DFT results

| crystal | symmetry | case | theory | remark | result |
|---|---|---|---|---|---|
| the gas-phase ion-pair formation e⁻ + RhCp(C2Me2)(CO) → RhCp(CO)⁻ + MeC≡CMe⁺ + e⁻ | - | C2Me2: 2-butyne | PBE0-D3(BJ)//ωB97X-D3(BJ) | not checked against measurements | thermochemical reaction threshold ΔE(0 K) 9.55 eV |
| CH₃C(C)CH₂* dissociation to CH₂CC* + CH₃* on β-Mo₂N(001) (Mo/N termination) | - | - | rev-vdW-DF2 | - | C–C separation in the transition state of the bond undergoing scission 2.06 Å; magnitude of the imaginary frequency at the transition state in the rigid-slab approximation 394 cm-1; Bader charge on the adsorbate in the transition state (net) -1.29 e; zero-point energy contribution to the forward activation barrier -0.10 eV |
| a-Si:H with C_H = 10 at.% (simulation cell: H₁₂Si₁₀₈) | - | one CO molecule, at one cell's bottleneck, in a ring of 16 Si atoms, centred 1.37 Å from the nearest atom of the undisturbed glass, closest contact C to H 1.89 Å, at the transition state | r2SCAN+rVV10 | a learned potential made the glass; for the intact gas, which may also react with the glass | net charge of the molecule from Bader analysis -0.13 e; separation of the bonded atoms in the molecule 1.145 Å; maximum atomic displacement of the glass 0.86 Å; E_strain (glass) 0.84 eV |
| gaseous MnOF2 | - | name: difluorooxomanganese | ωB97X-D3(BJ) | - | ZPVE 0.194 eV |
| N-substituted t-phase HfO₂ (space group P42/nmc), 3.12% of anion sites N, 1.56% of O sites vacant for charge compensation | - | stress-free, Hf32O61N2 cell | r2SCAN+rVV10 | the tetragonal cell is distorted, and is tetragonal only on average | average volume per cation 33.02 Å^3 |
| gas-phase reaction MoO2(iPr-amd)2 → MoO2(iPr-amd) + iPr-amd | - | iPr-amd: N,N'-diisopropylacetamidinato | ωB97M(2)//PBE0-D3(BJ) | not checked against measurements | BDE at 298 K 307.7 kJ mol⁻¹ |
| ordered Ge₀.₂₅Si₀.₇₅ | P4̄m2, tetragonal | point defect La_Si, an ordered alloy, on the 2g site with 2 Si + 2 Ge neighbours at a mean 2.38 Å, with the pure elements as reservoirs | rev-vdW-DF2 with HSE06 band edges | not converged with the cell's size; not checked against measurements | E_form (EF at midgap) 2.07 eV; most stable charge state with the Fermi level at midgap -1 e |
| single Ir adatom at a B-type step on Ir(111) with Mn in every other edge site | - | - | RPBE | the same calculation in r2SCAN+rVV10 missed its lab check on barriers; the adatom is metastable, as it's lower once it enters or rearranges the surface; the added element's arrangement is assumed | terrace hopping barrier, upper terrace 0.359 eV; diffusion barrier for hopping along the lower step edge 0.714 eV; hopping barrier for interlayer transport down the step, measured from the upper-edge site 0.838 eV; excess energy of the hop-down transition state over the terrace-hop transition state 0.170 eV; descent saddle-point energy for the exchange mechanism, relative to the upper-edge adsorption site 0.266 eV; Ehrlich-Schwoebel (ES) barrier, exchange mechanism, as descent saddle minus terrace saddle -0.402 eV |
| the reaction Ti(CH3)2Cp2* + H* → Ti(CH3)2(Cp)* + CpH* on Si-terminated C54-TiSi2(111) | - | - | r2SCAN+rVV10//rev-vdW-DF2 | the same calculation in rev-vdW-DF2 missed its lab check; only an estimate, as no saddle converged | barrier height from the separately adsorbed reactants 2.16 eV |
| bare β-Si3N4(0001) | - | F atom (bonded to Si of the surface; one of 2 alike) of reacted WF6 (split into F4W (on N and Si) and 2 × F (on Si)), coverage 0.67 per nm² | HSE06 ΔSCF on r2SCAN+rVV10 geometries | its lab check passed, but had no case like this; the surface is metastable, as it has a lower form; other products may be lower | F 1s XPS binding energy referred to the vacuum level of the surface before adsorption and calibrated to a single measured peak 691.62 eV |
| AuCl(N₂) → Au(N₂) + Cl (gas phase) | - | - | PBE0-D3(BJ)//ωB97X-D3(BJ) | not checked against measurements; a ligand is only loosely held, with no true bond | BDE(0 K) 4.16 eV |
| SnF4(001) | - | reaction Sn(PMe3)* + PMe3(g) → Sn(PMe3)2* at a top Sn atom (originally bonded to 6 F), 1.65 nm² cell | rev-vdW-DF2//r2SCAN+rVV10 | not checked against measurements; a state may be metastable | ligand uptake energy (negative = exothermic) 0.18 eV |
| Mo₃Al | Pm3̄n, cubic | freestanding NW (wire axis ∥ [100], D = 0.79 nm), 16 atoms per repeat, as Al4Mo12 | r2SCAN | - | fraction of bulk bonds broken in the ideal cut (bond cutoff 3.32 Å) 35 %; proportion of under-coordinated atoms in the unrelaxed, as-cut geometry 88 % |
| CHCHCCH* + O* → CHCHCC* + OH* step on the (101̄5) surface of Ru | - | - | harmonic transition-state theory on RPBE//rev-vdW-DF2 | - | log10(kf/s⁻¹) at 200 °C, per site at unit coverages 1.4; log10(kf/s⁻¹) at 300 °C, per site at unit coverages 3.5; log10(kf/s⁻¹) at 400 °C, per site at unit coverages 5.0; log10 of the reverse rate constant in s⁻¹ at 300 °C, per site at unit coverages 3.0 |
| Zr(NMe2)4 adsorbed on amorphous SiO2 with 4.1 Si-CH3 per nm² | - | coverage 0.69 per nm², intact | HSE06-D3//r2SCAN+rVV10 | not checked against measurements; one small patch, and a learned potential made the glass | adsorbate binding energy Eb (more negative = stronger binding) -0.96 eV |
| formation of RuH(dmbd)Cl(CO)₂ by gas-phase oxidative addition of HCl to Ru(dmbd)(CO)₂ | - | dmbd: 2,3-dimethylbutadiene | ωB97M-V//ωB97X-D3(BJ) | this method missed its lab check on transition metals' reaction enthalpies; a species has a lower, rearranged form; the path may end in a higher isomer of the product | ΔH_rxn at 298 K -110.9 kJ mol⁻¹; Gibbs free energy of reaction at 100 °C and 1 bar -52.6 kJ mol⁻¹; Gibbs free energy of reaction at 200 °C and 1 bar -36.9 kJ mol⁻¹; Gibbs free energy of reaction at 300 °C and 1 bar -21.4 kJ mol⁻¹; Gibbs free energy of reaction at 400 °C and 1 bar -6.0 kJ mol⁻¹ |
| reaction Mo((CH3)3CN)2Cl2* + Zn(C2H5)* → Mo((CH3)3CN)2Cl* + Zn(C2H5)Cl* on Mo(110) | - | - | RPBE//rev-vdW-DF2 | the barrier may be far too high, as the path may not begin at the reactant's lowest pose; only an estimate, as no saddle converged; a reactant or product has no intact minimum | barrier height from the separately adsorbed reactants 1.28 eV |
| surface decomposition of SiH₂Cl₂* to SiH₂Cl* + Cl* on the Si termination of NbSi₂(101̄2) | - | - | rev-vdW-DF2 | - | r(Cl···Si) of the scissile bond in the transition structure 2.58 Å; magnitude of the imaginary frequency at the transition state in the rigid-slab approximation 127 cm-1; Bader charge on the adsorbate in the transition state (net) -0.94 e; zero-point energy contribution to the forward activation barrier -0.02 eV |
| amorphous InGaZnO₄ with a low mass density of 4.75 g cm⁻³ | - | O atom (bonded to 3 Ga; 2.97 Å from the defect) at an O vacancy holding two H (charge +2; as one H on metal and a hydroxyl; the missing O was bonded to 1 Ga and 2 Zn; nearest metals Ga at 1.8 Å, Zn at 2.5 Å, Zn at 2.8 Å, In at 3.1 Å and Ga at 3.7 Å) | LAK on r2SCAN geometries | such values missed their lab check; a learned potential made the glass | ¹⁷O NMR quadrupolar coupling parameter C_Q 5.03 MHz |
| CH3Cl adsorbed on Cu(111) | - | - | detailed balance with unit sticking on rev-vdW-DF2 | this method missed its lab check on binding energies | log10 of the desorption rate constant in s⁻¹ at 200 °C 11.7; log10 of the desorption rate constant in s⁻¹ at 300 °C 12.1; log10 of the desorption rate constant in s⁻¹ at 400 °C 12.3 |
| gaseous MoH(CO)4⁻ | - | singlet, anion of: tetracarbonylhydridomolybdenum | ωB97X-D3(BJ) | - | ZPVE 1.034 eV |
| zinc-blende InAs | - | point defect Ga_In, neutral | r2SCAN | the host's gap nearly or wholly closes in this functional | onsite force constant Φii of the gallium atom along any direction 7.7 eV/Å² |
| Ge-I | - | point defect Wᵢ | DD-RSH-CAM | - | nearest-neighbor W-Ge distance (charge state +1) 2.48 Å; nearest-neighbor W-Ge distance (charge state 0) 2.45 Å |
| the reaction SiClCH3* → SiCH3* + Cl* on Si-terminated IrSi(011) (axes b < a < c) | - | - | rev-vdW-DF2 | not checked against measurements | surface reaction energy ΔE, each adsorbate in its own cell 0.02 eV |
| an extra Cl atom in amorphous TaN | - | mean over cells, without zero-point energy | RPBE on rescaled r2SCAN geometries | not checked against measurements; an unconverged hop may be higher; the glass itself settled at a saddle, which makes this unsure; leaves out a cell with no converged saddle; for H in metallic glasses such barriers are mostly above the measured ones; a learned potential made the glass | permeation activation energy (per atom, referenced to gas-phase Cl₂) 4.14 eV |
| antipolar orthorhombic (Pbca) ZrO2 with Yb on 12.5% of the cation sites and compensating vacancies on 3.12% of the O sites | - | stress-free, one quasi-random Zr28Yb4O62 cell | r2SCAN+rVV10 | - | average volume per cation 34.23 Å^3 |
| HfZrO4 | Pc | F on O's site, polar orthorhombic phase, Hf and Zr in alternate (001) planes, charge 0, spin 1/2, on the O site with 1 Hf and 2 Zr at a mean 2.11 Å, about C1 symmetry, nucleus: Zr with 6 O at 2.11 to 2.39 Å and 1 F at 2.20 Å, with the most spin | r2SCAN on HSE06 geometries | hardly checked against measurements for such a metal; the orbital term is left out, and may be large; the isotropic part lacks core polarization; in a test radical the isotropic part was over 25% off the all-electron value | Zr-91 spin-dipolar hyperfine constant A_dip (A∥ = A_iso + 2A_dip) -10.9 MHz |
| H-terminated Si(111) with one H per top-layer Si atom | - | etch step (*Si)GeH(OH)2 + HF(g) → *SiH + GeHF(OH)2(g) (HF breaking the last Ge-Si back bond), 1.15 nm² cell | rev-vdW-DF2//r2SCAN+rVV10 | not checked against measurements | E_ads before reaction (negative = bound) -0.51 eV; reaction energy at infinite separation of both reactants and products -0.17 eV; E(adsorbed products) − E(separated reactants) -0.39 eV; energy change on desorption of the gaseous product 0.22 eV |
| Co + Ir system (two neutral atoms in free space) | - | lowest electronic state found, relative to the separate atoms | scalar-relativistic LDA | not checked against measurements; lacks spin-orbit coupling, which matters here | interaction energy at a separation of 1 Å 135.8 eV; interaction energy at a separation of 1.1 Å 79.08 eV; interaction energy at a separation of 1.2 Å 45.29 eV; interaction energy at a separation of 1.3 Å 24.90 eV; interaction energy at a separation of 1.4 Å 12.55 eV; interaction energy at a separation of 1.5 Å 5.005 eV |
| F at the Mo/TiN coincidence phase boundary, (110) plane of Mo against the Ti-terminated (111) plane of TiN | - | one solute atom per 0.98 nm², matched at 14:13 surface cells, rotated by 0.8°, TiN strained by 0.2% and -2.7% | PBEsol | the same calculation in r2SCAN missed its lab check; an idealized interface, with no sites tried inside the TiN | Rice-Wang change in cleavage work per impurity atom (negative when embrittling), impurity left on the TiN side of the cleaved interface -3.69 eV |
| Al + Cu system (two neutral atoms in free space) | - | lowest electronic state found, classical scattering by the repulsive part of the potential, by centre-of-mass energy | scalar-relativistic MP2 | not checked against measurements | momentum transfer cross-section σmt at a collision energy of 100 eV 2.85 Å²; momentum transfer cross-section σmt at a collision energy of 300 eV 1.73 Å²; momentum transfer cross-section σmt at a collision energy of 1000 eV 0.844 Å²; momentum transfer cross-section σmt at a collision energy of 3000 eV 0.389 Å² |
| Si(110)/SiO₂/HfO₂ stack | - | O atom (bonded to 1 Si at 1.61 Å and 1 Hf at 1.96 Å with an angle of 133°; 0.8 Å into the amorphous SiO2 from the SiO2/HfO2 interface nearest the channel's lower face) in a stack | HSE06 | one small model of the interface | IAO partial charge on O in the ground state -0.85 e |